Formula & Space group & System & Method & Result & experimental value \\
\hline
4H-Si & P63/mmc & - & PBE & lattice constant a 3.858 Å; lattice constant c 12.67 Å; density 2.284 g/cm³; mean distance to the nearest neighbour 2.364 Å & a = 3.84, c = 12.59 Å (4H, single crystal, X-ray diffraction); Si (Fd-3m): density 2329 kg/m³ (293 K) \\
Ag3Cu3Sn2 & Pmm2 & -2% biaxial strain in the (001) plane & PBEsol & volume 15.9 Å³ per atom & - \\